DFT results

formula	symmetry	theory	rms displacement along one axis at 298 K (Mg) [Å]	rms displacement along one axis at 298 K (Ta) [Å]	rms displacement along one axis at 298 K (V) [Å]	rms displacement along one axis at 298 K (O) [Å]
MgTaV<sub>2</sub>O<sub>6</sub>	P1, No. 1	r2SCAN+U	0.072	0.058	0.061	0.071